According to r²SCAN+rVV10, the reaction Ge-O + CH3OH → Ge-OCH3 + H-O of one molecule with one Ge-O bond in glassy GeO2 (molecule alongside, prior to cleavage of one 1.75 Å bond chosen for its low-lying saddle point, between the attacked Ge (bonded to 4 O) and the leaving O (bonded to 2 Ge, angle at O 113°)) (remark: a learned potential made the glass) has a r(Ge_attacked–O_leaving) of 1.78 Å, a d(Ge–O) between the attacked atom and the O from the molecule of 2.08 Å, an internuclear distance r from the transferred H to the O of the attacking molecule of 0.97 Å and an internuclear distance r from the migrating H to the leaving-group O of 2.19 Å.